DFT results

amorphous Zr41Si11N48 with one Zr atom replaced by Ga, sample mean, one value per site by PBEsol on r²SCAN geometries (remark: not checked against measurements; a learned potential made the glass; some hops differ from the host atom's; sites were chosen for an easy hop of the host's atom) -> defect-pair binding energy with a neighbouring V_Zr (positive: attractive, negative: repulsive) -0.15 eV, activation energy of the vacancy hop relative to that of Zr itself (difference in barriers minus vacancy binding) -0.96 eV